DFT results

Random substitution of aluminum by silver in CuAl2 in I4/mcm, tetragonal (9% of Al sites, equivalent to 6.2 per 100 total lattice sites) was studied in DFT (PBEsol), where its typical nearest-neighbor distance d(Ag–Ag) equals 3.68 Å, its typical shortest Ag–Cu distance for each Ag atom equals 2.66 Å, its typical shortest Ag–Al distance for each Ag atom equals 2.65 Å, its typical nearest-neighbor distance d(Cu–Cu) equals 2.37 Å, its typical shortest Cu–Al distance for each Cu atom equals 2.53 Å and its typical nearest-neighbor distance d(Al–Al) equals 2.72 Å.

Randomly placed Ag atoms on Cu sites in Cu in Fm-3m (12.0 per 100 lattice sites) was studied in DFT (PBEsol), where its typical nearest-neighbor distance d(Ag–Ag) equals 2.69 Å, its typical shortest Ag–Cu distance for each Ag atom equals 2.56 Å and its typical nearest-neighbor distance d(Cu–Cu) equals 2.48 Å.